1. WNb$_3$ [#47], Ta$_{\mathrm{Nb}}$ (site 2 of 3), biaxially strained by -0.8% in the (100) plane ({110} in cubic notation), substituted fraction 1/24: r²SCAN electronic DOS in a window of about ±0.4 eV centered on the Fermi energy 0.974 states/eV per atom
2. Hf$_2$ZrTi$_2$N$_5$ [#12]: PET-OMAD-S (machine-learned potential) bulk modulus B$_0$ 256 GPa
3. In2Ga3AlN6 [Cm]: SevenNet-l3i5 (machine-learned potential) bulk modulus B$_0$ 157 GPa
4. omega-zirconium [#191], (0001)-oriented surface, 14.7 Å thick layer: GGA-PBE average nearest-neighbour interatomic distance 2.987 Å, slab thickness between the outermost nuclei 12.21 Å, min. internuclear distance 2.912 Å